DFT results

When LiCu4Ga15As10S10 (P-4, #81) is calculated with DFT (r2SCAN), the density is 4.75 g/cm³, the E_compound − E_competing phases is 34 meV per atom and the E_coh per atom is 3.53 eV atom⁻¹.

We ran DFT (r2SCAN) on Ru3BeO (P3m1, #156) (without spin polarization) and found that its density is 9.96 g/cm³, its E_coh per atom is 6.23 eV atom⁻¹ and its DOS at the Fermi level is 0.501 per eV per atom.

We ran r2SCAN+rVV10 on W10Mo5Tc3SnSb (Amm2, #38) (without spin polarization) and found that its density is 14.47 g/cm³, its E_coh per atom is 6.99 eV atom⁻¹ and its DOS at the Fermi level is 0.469 per eV per atom.

When AgMg31Ti7NbN32 (P1, #1) is calculated with r2SCANh, the density is 3.36 g/cm³.

When V3O (P2_1/m, #11) is calculated with DFT (r2SCAN), the density is 6.22 g/cm³, the E_coh per atom is 5.26 eV atom⁻¹ and the DOS at the Fermi level is 0.516 per eV per atom.

We ran r2SCAN+rVV10 on CsTe4 (P21/c) and found that its density is 5.22 g/cm³, its E_compound − E_competing phases is 44 meV per atom and its E_coh per atom is 2.59 eV atom⁻¹.

When VW4MnZn6Al12 (Pm, #6) is calculated with r2SCAN+rVV10, the density is 7.49 g/cm³, the E_coh per atom is 4.19 eV atom⁻¹ and the DOS at the Fermi level is 0.195 per eV per atom.

When CdAl2S4 (R3m) is calculated with r2SCAN+rVV10, the density is 3.59 g/cm³ and the E_coh per atom is 4.08 eV atom⁻¹. Experimentally, CdAl2S4 (thiogallate, I-4) has a density of 3.06 g/cm³.

When Rb2AlO(BO3) (P-6) is calculated with DFT (r2SCAN), the density is 3.08 g/cm³ and the E_coh per atom is 5.32 eV atom⁻¹.

When arsenic pentoxide (C2/c, #15) is calculated with DFT (r2SCAN), the density is 4.79 g/cm³, the E_compound − E_competing phases is 80 meV per atom and the E_coh per atom is 3.98 eV atom⁻¹. Experiment gives As2O5 (P212121) a cohesive energy of 4.0329 eV per atom (0 K). Experiment gives As2O5 (phase not stated) a density of 4.32 g/cm³ (amorphous powder).

We ran DFT (r2SCAN) on Pr2Ti3O9 (Pnma, #62) and found that its density is 5.46 g/cm³ and its E_compound − E_competing phases is 41 meV per atom.

When Cu2BeSiS4 (I-42m, #121) is calculated with DFT (r2SCAN), the density is 3.66 g/cm³, the E_compound − E_competing phases is 35 meV per atom and the E_coh per atom is 4.21 eV atom⁻¹.

We ran r2SCAN+U on Pb4BiFeTi4O15 (Cmm2, #35) and found that its density is 7.58 g/cm³ and its E_compound − E_competing phases is 6 meV per atom.

When RbKHf4Sb4ON (P4/mmm) is calculated with DFT (r2SCAN), the density is 7.12 g/cm³, the E_compound − E_competing phases is 30 meV per atom, the E_coh per atom is 4.94 eV atom⁻¹ and the DOS at the Fermi level is 0.22 per eV per atom.

We ran r2SCAN+U on TiWO5 (Cmcm, #63) and found that its density is 4.37 g/cm³.

We ran DFT (r2SCAN) on LiBa32Y16O48F15 (Cm, #8) and found that its density is 5.43 g/cm³, its E_compound − E_competing phases is 16 meV per atom and its E_coh per atom is 5.93 eV atom⁻¹.

When ordered Mg0.2Hg0.8Se0.2S0.8 (P2_1, #4) is calculated with r2SCAN+rVV10, the density is 6.72 g/cm³, the E_compound − E_competing phases is 51 meV per atom and the E_coh per atom is 2.46 eV atom⁻¹.

We ran r2SCAN+rVV10 on Au6PbSn (P4/nmm, #129) and found that its density is 15.70 g/cm³, its E_compound − E_competing phases is 77 meV per atom, its E_coh per atom is 3.66 eV atom⁻¹ and its DOS at the Fermi level is 0.45 per eV per atom.

We ran DFT (r2SCAN) on MgRu2OsGeSi3 (P-1, #2) and found that its density is 8.24 g/cm³, its E_compound − E_competing phases is 37 meV per atom, its E_coh per atom is 5.50 eV atom⁻¹ and its DOS at the Fermi level is 0.01 per eV per atom.

We ran DFT (r2SCAN) on NaLi2VSi4O12 (P-1) and found that its density is 2.93 g/cm³, its E_compound − E_competing phases is 20 meV per atom and its E_coh per atom is 5.87 eV atom⁻¹.

We ran DFT (r2SCAN) on NiAs-type nickel bismuthide (P6_3/mmc, #194) and found that its density is 11.56 g/cm³, its E_coh per atom is 3.44 eV atom⁻¹ and its DOS at the Fermi level is 0.63 per eV per atom.

We ran DFT-LDA on Pd3Pt3SiBi2 (P-62m) and found that its density is 14.65 g/cm³, its E_compound − E_competing phases is 101 meV per atom and its DOS at the Fermi level is 0.39 per eV per atom.

When CuNb2F14 (C2, #5) is calculated with r2SCAN+rVV10, the density is 3.49 g/cm³, the E_compound − E_competing phases is 73 meV per atom and the E_coh per atom is 4.47 eV atom⁻¹.

When Ir7PtB8Br (Pmmn) is calculated with DFT (r2SCAN), the density is 11.79 g/cm³, the E_compound − E_competing phases is 61 meV per atom, the E_coh per atom is 6.48 eV atom⁻¹ and the DOS at the Fermi level is 0.12 per eV per atom.

We ran DFT (PBEsol) on Ta2BC (Cmcm, #63) and found that its density is 14.29 g/cm³, its E_compound − E_competing phases is 34 meV per atom and its DOS at the Fermi level is 0.33 per eV per atom.

We ran DFT (r2SCAN) on Gd16Cu15BO48 (C2/m, #12) and found that its density is 8.11 g/cm³, its E_compound − E_competing phases is 100 meV per atom, its E_coh per atom is 5.53 eV atom⁻¹ and its DOS at the Fermi level is 0.06 per eV per atom.

We ran DFT (r2SCAN) on MgTaCoOs (F-43m, #216) and found that its density is 12.95 g/cm³, its E_coh per atom is 5.81 eV atom⁻¹ and its DOS at the Fermi level is 0.23 per eV per atom.

When HfW7 (Im-3m, #229) is calculated with DFT (PBEsol), the density is 18.92 g/cm³, the E_compound − E_competing phases is 59 meV per atom and the DOS at the Fermi level is 0.36 per eV per atom.

We ran DFT (r2SCAN) on La7Sc8ThO24 (P1) and found that its density is 5.91 g/cm³, its E_compound − E_competing phases is 83 meV per atom and its E_coh per atom is 7.09 eV atom⁻¹.

When Sm3Sc2Pt3 (P6_3/mcm, #193) is calculated with DFT (r2SCAN), the density is 10.25 g/cm³, the E_compound − E_competing phases is 42 meV per atom and the DOS at the Fermi level is 1.01 per eV per atom.

We ran DFT (r2SCAN) on YBi15O24 (Pm, #6) and found that its density is 8.78 g/cm³, its E_compound − E_competing phases is 34 meV per atom and its E_coh per atom is 4.08 eV atom⁻¹.

We ran DFT (r2SCAN) on InHf2S4 (Cmcm, #63) and found that its density is 6.68 g/cm³, its E_compound − E_competing phases is 155 meV per atom, its E_coh per atom is 5.24 eV atom⁻¹ and its DOS at the Fermi level is 0.31 per eV per atom.